Simulation summary

| Compound | System | Functional | Remark | Result |
|---|---|---|---|---|
| amorphous InGaZnO4 cooled from the melt at 270 K/ps | O atom (neighbours Zn at 1.88 Å (which has 4 O), Zn at 1.96 Å (4 O), Zn at 2.00 Å (3 O), Zn at 2.02 Å (4 O); 3.57 Å from the defect) at an O vacancy holding one H (charge -1; as H on metal; the missing O was bonded to 1 In, 1 Ga and 2 Zn; nearest metals Zn at 1.7 Å, Zn at 1.8 Å, Ga at 1.8 Å, In at 2.6 Å and Zn at 3.3 Å) | r2SCAN ΔSCF | not checked against measurements; a learned potential made the glass; it may ionize in a larger cell; metals trap two of the electrons, and in HSE06 such forms are almost never as stable as charge +1; without the cell's charged background, about 0.2 eV higher per unit of positive charge | XPS chemical shift ΔEb of the O 1s level relative to its mean in the defect-free film -0.40 eV |
| acetic acid adsorbed on bare Si(100), with buckled dimers (p(2×2)) | coverage 0.85 per nm², intact | RPA@PBEsol//r2SCAN+rVV10 | the same calculation in CCSD(T)-corrected RPA+rSE missed its lab check | ΔE_ads (negative means binding) -1.41 eV |